Calculated properties

* decomposition step of surface-bound cyclic CH2CH2CH2CH2CH2CH to cyclic CH2CH2CH2CH2CHCH plus adsorbed H on Al/Ru-terminated RuAl(110): harmonic transition-state theory on rev-vdW-DF2 (remark: this method missed its lab check on barriers) base-10 logarithm of the forward reaction rate constant in s⁻¹ at 200 °C 13.0, base-10 logarithm of the forward reaction rate constant in s⁻¹ at 300 °C 13.1, base-10 logarithm of the forward reaction rate constant in s⁻¹ at 400 °C 13.1, log10 of the reverse reaction rate per site in s⁻¹ at unit coverages and 300 °C 7.3